At the HSE06 level, the Cu(i)-N(O) associate in quartz (SiO2) in P3221, #154 (charge +1, spin 1/2, about C1 symmetry, nucleus: O with 2 Si at 1.63 to 1.64 Å, 2.64 Å from the atom with the most spin) shows an a_iso(¹⁷O) of -11.4 MHz, a ¹⁷O anisotropic HFCC A_aniso (A∥ = A_iso + 2A_aniso) of -2.67 MHz, a nuclear quadrupole coupling constant of ¹⁷O of -5.06 MHz, a η_EFG of 0.54, an atomic spin population (Voronoi partitioning) of 0.013 electrons and a s-orbital spin population in the atom's PAW sphere of 0.001 electrons.
According to r²SCAN on HSE06 geometries, an As(O) center in monoclinic HfO2 (charge +2, spin 1/2, on the O site with 3 Hf at a mean 2.08 Å, about C1 symmetry, nucleus: O with 4 Hf at 2.05 to 2.29 Å, 2.54 Å from the atom with the most spin) (remark: this charge is never the stable one; in a test radical the isotropic part was over 25% off the all-electron value) has an a_iso(¹⁷O) of -16.6 MHz and a ¹⁷O anisotropic HFCC A_aniso (A∥ = A_iso + 2A_aniso) of -4.44 MHz.
According to r²SCAN on HSE06 geometries, the Vac(Zn)-Ga(Zn) associate in ZnGaInO4 in P2/m, #10 (Ga and Zn ordered in rows, charge 0, spin 1/2, about Cs symmetry, nucleus: O with 1 Zn at 2.02 Å and 3 In at 2.15 to 2.19 Å, 2.71 Å from the atom with the most spin) (remark: this charge is never the stable one; in a test radical the isotropic part was over 25% off the all-electron value) has an a_iso(¹⁷O) of -3.29 MHz and a ¹⁷O anisotropic HFCC A_aniso (A∥ = A_iso + 2A_aniso) of -11.5 MHz.
According to PBEsol on HSE06 geometries, the F(O)-Cu(Zn) associate in zincite (ZnO) (charge +1, spin 1/2, about Cs symmetry, nucleus: O with 1 Cu at 1.90 Å and 3 Zn at 1.99 to 2.00 Å, 1.9 Å from the atom with the most spin) has an a_iso(¹⁷O) of -33.6 MHz, a ¹⁷O anisotropic HFCC A_aniso (A∥ = A_iso + 2A_aniso) of -22.1 MHz, a nuclear quadrupole coupling constant of ¹⁷O of -2.81 MHz and an atomic spin population (Voronoi partitioning) of 0.136 electrons.
According to HSE06, a Zn(Al) center in alpha-Al2O3 in R-3c, #167 (charge 0, spin 1/2, about C1 symmetry, nucleus: O with 4 Al at 1.86 to 1.99 Å, 2.65 Å from the atom with the most spin) has an a_iso(¹⁷O) of -5.03 MHz, a ¹⁷O anisotropic HFCC A_aniso (A∥ = A_iso + 2A_aniso) of -7.25 MHz, a nuclear quadrupole coupling constant of ¹⁷O of 1.72 MHz, a η_EFG of 0.71, an atomic spin population (Voronoi partitioning) of 0.041 electrons and a s-orbital spin population in the atom's PAW sphere of 0.001 electrons.
At the DD-PBE0 on HSE06 geometries level, a Fe(Ti) center in rutile TiO2 (charge +1, spin 3/2, about C2v symmetry, nucleus: O with 3 Ti at 1.93 to 1.98 Å, 3.49 Å from the atom with the most spin, mean of 2 alike) (remark: this charge is never the stable one; the ground state is unsure) shows an a_iso(¹⁷O) of -0.56 MHz, a ¹⁷O anisotropic HFCC A_aniso (A∥ = A_iso + 2A_aniso) of -0.41 MHz, a nuclear quadrupole coupling constant of ¹⁷O of 1.40 MHz and an atomic spin population (Voronoi partitioning) of 0.008 electrons.
According to DD-PBE0 on HSE06 geometries, a vacancy of O in beta-Ga2O3 in C2/m (charge +1, spin 1/2, on the O site with 3 Ga at a mean 1.91 Å, about Cs symmetry, nucleus: O with 4 Ga at 1.92 to 2.09 Å, 4.23 Å from the atom with the most spin) (remark: this charge is never the stable one) has an a_iso(¹⁷O) of -23.8 MHz, a ¹⁷O anisotropic HFCC A_aniso (A∥ = A_iso + 2A_aniso) of -2.51 MHz, a nuclear quadrupole coupling constant of ¹⁷O of -2.61 MHz and an atomic spin population (Voronoi partitioning) of 0.019 electrons.
At the HSE06 level, a Zr(i) center in monoclinic ZrO2 in P21/c, #14 (charge +3, spin 1/2, about C1 symmetry, nucleus: O with 4 Zr at 2.07 to 2.30 Å, 4.02 Å from the atom with the most spin) shows an a_iso(¹⁷O) of -0.60 MHz, a ¹⁷O anisotropic HFCC A_aniso (A∥ = A_iso + 2A_aniso) of -2.20 MHz, a nuclear quadrupole coupling constant of ¹⁷O of 0.75 MHz, a η_EFG of 0.44, an atomic spin population (Voronoi partitioning) of 0.016 electrons and a site-projected net spin of p character (PAW sphere) of 0.007 electrons.
At the HSE06 level, the Vac(Ga)-O(As) associate in cubic GaAs (charge 0, spin 1, about Cs symmetry, nucleus: O with 3 Ga at 2.00 Å, part of the defect, 4.43 Å from the atom with the most spin) shows an a_iso(¹⁷O) of 0.19 MHz, a ¹⁷O anisotropic HFCC A_aniso (A∥ = A_iso + 2A_aniso) of 0.10 MHz, a nuclear quadrupole coupling constant of ¹⁷O of 7.56 MHz, a η_EFG of 0.02, an atomic spin population (Voronoi partitioning) of 0.003 electrons and a site-projected net spin of p character (PAW sphere) of 0.002 electrons.
At the HSE06 level, a P(Si) center in HfSiO4 in I41/amd, #141 (charge -2, spin 1/2, about C1 symmetry, nucleus: O with 1 Si at 1.66 Å and 2 Hf at 2.06 to 2.30 Å, 2.88 Å from the atom with the most spin) (remark: this charge is never the stable one) shows an a_iso(¹⁷O) of -13.7 MHz, a ¹⁷O anisotropic HFCC A_aniso (A∥ = A_iso + 2A_aniso) of -2.00 MHz, a nuclear quadrupole coupling constant of ¹⁷O of 3.24 MHz, a η_EFG of 0.82, an atomic spin population (Voronoi partitioning) of 0.016 electrons and a s-orbital spin population in the atom's PAW sphere of 0.001 electrons.
At the r²SCAN on HSE06 geometries level, N on O's site next to interstitial F in bixbyite In2O3 in Ia-3 (charge -1, spin 1/2, about C1 symmetry, nucleus: O with 4 In at 2.17 to 2.21 Å, 2.8 Å from the atom with the most spin) (remark: a lower, rearranged state exists; in a test radical the isotropic part was over 25% off the all-electron value) shows an a_iso(¹⁷O) of -13.5 MHz and a ¹⁷O anisotropic HFCC A_aniso (A∥ = A_iso + 2A_aniso) of -7.79 MHz.
According to HSE06, a N(O) center in cubic Y2O3 in Ia-3, #206 (charge +2, spin 1/2, about C1 symmetry, nucleus: O with 1 N at 1.38 Å and 3 Y at 2.27 to 2.57 Å, 1.38 Å from the atom with the most spin) has an a_iso(¹⁷O) of -24.3 MHz, a ¹⁷O anisotropic HFCC A_aniso (A∥ = A_iso + 2A_aniso) of -42.0 MHz, a nuclear quadrupole coupling constant of ¹⁷O of -10.9 MHz, a η_EFG of 0.69, an atomic spin population (Voronoi partitioning) of 0.234 electrons and a s-orbital spin population in the atom's PAW sphere of 0.004 electrons.